DFT results

At the r²SCAN with the gap of HSE06, with independent particles level, LiLuMo₂O₈ (space group I4̄) shows a highest principal long-wave refractive index of 2.16 and an energy of the single oscillator that stands for its dispersion of 8.4 eV.
At the r²SCAN+rVV10 with the gap of HSE06, with independent particles level, MgBe₇Te₈ (space group F4̄3m) shows a highest principal long-wave refractive index of 2.57 and an energy of the single oscillator that stands for its dispersion of 6.1 eV.
According to r²SCAN with the gap of HSE06, with independent particles, Be₅Ge₂N₆ (space group P2₁2₁2) has a highest principal long-wave refractive index of 2.13 and an energy of the single oscillator that stands for its dispersion of 10.3 eV.
At the r²SCAN with the gap of HSE06, with independent particles level, Y3AlS6 (space group Cmc21) shows a highest principal long-wave refractive index of 2.42 and an energy of the single oscillator that stands for its dispersion of 6.5 eV.